Calculated properties

compound, symmetry, case, functional, remark, vacancy trapping energy of interstitial carbon neglecting zero-point energy (positive when trapping is favorable) [eV], "energy released when the vacancy captures an interstitial C atom (positive if exothermic, with r²SCAN zero-point correction) [eV]"
iridium(IV) oxide, "P42/mnm, #136", "C trapped at a vacancy of O, C coordination: 3 Ir + 1 O", RPBE on rescaled r2SCAN geometries, not checked against measurements, 4.21, 4.23